formula & system & theory & remark & result \\
\hline
non-crystalline HfO2 with 6.7 surface OH groups per square nanometer & HfI4 adsorbed on a full inhibitor layer of ethanol (bound by EtOH + OH* → C2H5O* + H2O; 5.9 per nm²), 1.19 nm² supercell, gas pressure 10 Pa & transition-state theory on ωB97M-V//r²SCAN+rVV10 & not checked against measurements; one patch of a glass that a learned potential made; with estimated vibrations & log10 of the equilibrium fractional coverage by the intact molecule, ignoring reactions (250 °C) -6.5 \\
interstitial H in amorphous In-Ga-Zn oxide (In:Ga:Zn = 2:2:1) & - & HISS & a learned potential made the glass; not checked against measurements; in r2SCAN it would probably ionise first at some sites & standard deviation over sites of the lowest single-hop barrier (charge -1, H moves among the metals) 0.36 eV \\
clean Cu(111) & Si atom (in C2H6Si; bonded to 2 C, and to 3 Cu of the surface) of the adsorbed product of the step SiMe3* → SiMe2* + Me* (earlier: SiMe3(NMe2) dissociates at its bond to NMe2), at a coverage of 1.14/nm² & RPBE ΔSCF on r²SCAN+rVV10 geometries & its lab check passed, but had no case like this; the product may have lower forms & core-level Si 2p3/2 binding energy (from the Fermi level, calibrated to one measured line) 99.22 eV \\
Al_Ni at the (011) twin boundary of MnP-type NiSi & A = 0.66 nm² per solute & DFT (PBEsol) & not checked against measurements & Rice-Wang change in the work of separation per solute atom (negative if embrittling) (solute at its most stable site on either fracture surface) -0.86 eV \\